DFT results

According to r²SCAN+rVV10 with HSE06 band edges, the hafnium self-interstitial in monoclinic HfSe3Tl2 (No. 11) (remark: further charges may be stable) has a luminescence band width at 300 K for capture of an electron by the defect with charge +3 of 0.23 eV.
At the r²SCAN with HSE06 band edges level, a nitrogen atom occupying an oxygen lattice site in rhombohedral Bi2O6ZnZr (No. 146) (site 9b, x/a = 0.1, y/b = 0.73, z/c = 0.28) shows a luminescence band width at 300 K for capture of an electron by the defect with charge 0 of 0.56 eV.